Q: What does rVV10 give for a freestanding sheet of Fe2Ga2S5 (iron gallium sulfide) (P-3m1, trigonal) (2-layer stack) (remark: not the ground state)?
A: The magnetic moment is 0.80 μ_B/atom.

Q: What does BEEF-vdW give for a (1 0 0) slab of Fe-Pd-Ni compound Fe2Pd3Ni (C2/m, monoclinic) (7.9 Å thick film)?
A: The magnetic moment is 1.35 μ_B/atom.

Q: What does DFT-PBEsol give for a (1 1 1) slab of fluorite-type neptunium dihydride (5.9 Å thick film) (remark: not the ground state)?
A: The magnetic moment is 1.40 μ_B/atom.

Q: What does DFT (r2SCAN) give for a (1 1 1) slab of Ti6Ga2C (titanium gallium carbide) (Fm-3m, cubic) (9.4 Å thick film)?
A: The magnetic moment is 0.56 μ_B/atom.

Task: estimate the DFT (r2SCAN) result for a (1 1 0) slab of Ti-Ta-Fe compound Ti4TaFe5 (P4/mmm, tetragonal) (8.3 Å thick film) (remark: doubtful).
Answer: magnetic moment 0.34 μ_B/atom

Q: What does DFT-PBEsol give for Fe4CoSi (iron cobalt silicide) (P4/mmm, tetragonal)?
A: The magnetic moment is 1.54 μ_B/atom.

Q: What does DFT (r2SCAN) give for the Pt-Ni compound Pt2Ni (I4/mmm, tetragonal)?
A: The magnetic moment is 0.58 μ_B/atom.

Q: What does DFT-PBEsol give for a (0 0 1) slab of La3FeC3 (lanthanum iron carbide) (Cmcm, orthorhombic) (8.2 Å thick film)?
A: The magnetic moment is 0.11 μ_B/atom.

Task: estimate the v2-sregTM result for a (1 1 0) slab of CrTaC2 (chromium tantalum carbide) (P4/mmm, tetragonal) (4.3 Å thick film) (remark: doubtful).
Answer: magnetic moment 0.41 μ_B/atom

Task: estimate the HISS result for a (1 1 0) slab of CoVO4 (cobalt vanadium oxide) (Cmcm, orthorhombic) (13.5 Å thick film).
Answer: magnetic moment 0.11 μ_B/atom

Task: estimate the DFT (r2SCAN) result for a (0 1 0) slab of Fe2Zr3Si4 (iron zirconium silicide) (C2/m, monoclinic) (5.8 Å thick film).
Answer: magnetic moment 0.52 μ_B/atom

Q: What does DFT (r2SCAN) give for a (11-20) slab of CuO2Br (R-3m, rhombohedral) (9.4 Å thick film)?
A: The magnetic moment is 0.25 μ_B/atom.